{"compound": "CeCu2Sn2", "space_group": "P4/nmm", "method": "r2SCAN", "Ce 5d partial density of states at the Fermi level per eV per Ce atom": 0.53, "Ce 4f partial density of states at the Fermi level per eV per Ce atom": 0.62, "Cu 3d partial density of states at the Fermi level per eV per Cu atom": 0.11, "Sn 5s partial density of states at the Fermi level per eV per Sn atom": 0.048, "Sn 5p partial density of states at the Fermi level per eV per Sn atom": 0.35}
{"compound": "Co5Mn4Zn", "space_group": "P4/mmm, tetragonal", "method": "r2SCAN", "Mn 3d partial density of states at the Fermi level per eV per Mn atom": 0.69, "Co 3d partial density of states at the Fermi level per eV per Co atom": 0.76, "Zn 3d partial density of states at the Fermi level per eV per Zn atom": 0.033}
{"compound": "ordered Ta2.5Nb0.5Ru2", "space_group": "C2/m, monoclinic", "method": "r2SCAN", "Ta 5d partial density of states at the Fermi level per eV per Ta atom": 0.58, "Nb 4d partial density of states at the Fermi level per eV per Nb atom": 0.93, "Ru 4d partial density of states at the Fermi level per eV per Ru atom": 0.68}
{"compound": "Y3Co3Al", "space_group": "Cmcm", "method": "r2SCAN", "Y 4d partial density of states at the Fermi level per eV per Y atom": 0.46, "Co 3d partial density of states at the Fermi level per eV per Co atom": 0.41, "Al 3p partial density of states at the Fermi level per eV per Al atom": 0.52}
{"compound": "Mn2Co2GeSi", "space_group": "Pmc21", "method": "r2SCAN", "Mn 3d partial density of states at the Fermi level per eV per Mn atom": 0.11, "Co 3d partial density of states at the Fermi level per eV per Co atom": 0.16, "Ge 4s partial density of states at the Fermi level per eV per Ge atom": 0.018, "Ge 4p partial density of states at the Fermi level per eV per Ge atom": 0.12, "Si 3p partial density of states at the Fermi level per eV per Si atom": 0.13}
{"compound": "Au3Mg4Pt", "space_group": "P4/mmm, tetragonal", "method": "r2SCAN", "Pt 5d partial density of states at the Fermi level per eV per Pt atom": 0.25, "Au 5d partial density of states at the Fermi level per eV per Au atom": 0.044}
{"compound": "CSnTi2Zr", "space_group": "P4/mmm, tetragonal", "method": "r2SCAN", "Zr 4d partial density of states at the Fermi level per eV per Zr atom": 0.36, "Ti 3d partial density of states at the Fermi level per eV per Ti atom": 0.60, "Sn 5s partial density of states at the Fermi level per eV per Sn atom": 0.004, "Sn 5p partial density of states at the Fermi level per eV per Sn atom": 0.065, "C 2p partial density of states at the Fermi level per eV per C atom": 0.054}
{"compound": "Ni4Sc3Y", "space_group": "R-3m, rhombohedral", "method": "r2SCAN", "Y 4d partial density of states at the Fermi level per eV per Y atom": 0.64, "Sc 3d partial density of states at the Fermi level per eV per Sc atom": 0.55, "Ni 3d partial density of states at the Fermi level per eV per Ni atom": 0.40}
{"compound": "Cu6Li7O12", "space_group": "P-1, triclinic", "method": "r2SCAN", "Cu 3d partial density of states at the Fermi level per eV per Cu atom": 0.29, "O 2p partial density of states at the Fermi level per eV per O atom": 0.18}
{"compound": "Ga3La2Ni4Sn", "space_group": "P-4m2, tetragonal", "method": "r2SCAN", "La 5d partial density of states at the Fermi level per eV per La atom": 0.76, "La 4f partial density of states at the Fermi level per eV per La atom": 0.081, "Ni 3d partial density of states at the Fermi level per eV per Ni atom": 0.57, "Ga 4s partial density of states at the Fermi level per eV per Ga atom": 0.060, "Ga 4p partial density of states at the Fermi level per eV per Ga atom": 0.63, "Sn 5s partial density of states at the Fermi level per eV per Sn atom": 0.022}
{"compound": "AuPt2Zn8", "space_group": "Immm, orthorhombic", "method": "r2SCAN", "Pt 5d partial density of states at the Fermi level per eV per Pt atom": 0.14, "Au 5d partial density of states at the Fermi level per eV per Au atom": 0.058, "Zn 3d partial density of states at the Fermi level per eV per Zn atom": 0.006}
{"compound": "AuMg4Pd7", "space_group": "P-1, triclinic", "method": "r2SCAN", "Pd 4d partial density of states at the Fermi level per eV per Pd atom": 0.26, "Au 5d partial density of states at the Fermi level per eV per Au atom": 0.11}
{"compound": "WPt6Ag", "space_group": "P4/mmm", "method": "r2SCAN", "W 5d partial density of states at the Fermi level per eV per W atom": 0.66, "Pt 5d partial density of states at the Fermi level per eV per Pt atom": 0.61, "Ag 4d partial density of states at the Fermi level per eV per Ag atom": 0.15}
{"compound": "BHfInZr2", "space_group": "P4/mmm, tetragonal", "method": "r2SCAN", "Hf 5d partial density of states at the Fermi level per eV per Hf atom": 0.77, "Zr 4d partial density of states at the Fermi level per eV per Zr atom": 0.80, "In 5s partial density of states at the Fermi level per eV per In atom": 0.00, "In 5p partial density of states at the Fermi level per eV per In atom": 0.015, "B 2p partial density of states at the Fermi level per eV per B atom": 0.084}
{"compound": "CaCu2EuSb2", "space_group": "P-3m1, trigonal", "method": "r2SCAN", "Ca 3d partial density of states at the Fermi level per eV per Ca atom": 0.050, "Eu 5d partial density of states at the Fermi level per eV per Eu atom": 0.26, "Eu 4f partial density of states at the Fermi level per eV per Eu atom": 0.29, "Cu 3d partial density of states at the Fermi level per eV per Cu atom": 0.021, "Sb 5s partial density of states at the Fermi level per eV per Sb atom": 0.003, "Sb 5p partial density of states at the Fermi level per eV per Sb atom": 0.064}
{"compound": "PtRu3V2", "space_group": "I41/amd, tetragonal", "method": "r2SCAN", "V 3d partial density of states at the Fermi level per eV per V atom": 1.26, "Ru 4d partial density of states at the Fermi level per eV per Ru atom": 1.09, "Pt 5d partial density of states at the Fermi level per eV per Pt atom": 0.52}
{"compound": "PdRh2Te6", "space_group": "C2/m", "method": "r2SCAN+rVV10", "Pd 4d partial density of states at the Fermi level per eV per Pd atom": 0.38, "Rh 4d partial density of states at the Fermi level per eV per Rh atom": 0.38, "Te 5s partial density of states at the Fermi level per eV per Te atom": 0.039, "Te 5p partial density of states at the Fermi level per eV per Te atom": 0.30}
{"compound": "AlInPt", "space_group": "Pnma, orthorhombic", "method": "r2SCAN", "Pt 5d partial density of states at the Fermi level per eV per Pt atom": 0.21, "In 5s partial density of states at the Fermi level per eV per In atom": 0.10, "In 5p partial density of states at the Fermi level per eV per In atom": 0.24, "Al 3p partial density of states at the Fermi level per eV per Al atom": 0.26}
{"compound": "GeMn2Ti", "space_group": "Fm-3m, cubic", "method": "r2SCAN", "Mn 3d partial density of states at the Fermi level per eV per Mn atom": 0.63, "Ti 3d partial density of states at the Fermi level per eV per Ti atom": 0.43, "Ge 4s partial density of states at the Fermi level per eV per Ge atom": 0.025, "Ge 4p partial density of states at the Fermi level per eV per Ge atom": 0.26}
{"compound": "AlGa6Sr12", "space_group": "Im-3, cubic", "method": "r2SCAN", "Sr 4d partial density of states at the Fermi level per eV per Sr atom": 0.67, "Ga 4s partial density of states at the Fermi level per eV per Ga atom": 0.032, "Ga 4p partial density of states at the Fermi level per eV per Ga atom": 1.25, "Al 3p partial density of states at the Fermi level per eV per Al atom": 1.46}
{"compound": "CuScTi", "space_group": "P4/nmm, tetragonal", "method": "r2SCAN", "Sc 3d partial density of states at the Fermi level per eV per Sc atom": 1.57, "Ti 3d partial density of states at the Fermi level per eV per Ti atom": 1.01, "Cu 3d partial density of states at the Fermi level per eV per Cu atom": 0.15}
{"compound": "Sn2Sr5", "space_group": "C2/c, monoclinic", "method": "r2SCAN", "Sr 4d partial density of states at the Fermi level per eV per Sr atom": 0.25, "Sn 5s partial density of states at the Fermi level per eV per Sn atom": 0.003, "Sn 5p partial density of states at the Fermi level per eV per Sn atom": 0.15}
{"compound": "Mg3Pd", "space_group": "Pmmn, orthorhombic", "method": "r2SCAN", "Pd 4d partial density of states at the Fermi level per eV per Pd atom": 0.15}
{"compound": "Ga2NbTi3", "space_group": "P-3m1, trigonal", "method": "r2SCAN", "Ti 3d partial density of states at the Fermi level per eV per Ti atom": 0.91, "Nb 4d partial density of states at the Fermi level per eV per Nb atom": 0.81, "Ga 4s partial density of states at the Fermi level per eV per Ga atom": 0.014, "Ga 4p partial density of states at the Fermi level per eV per Ga atom": 0.15}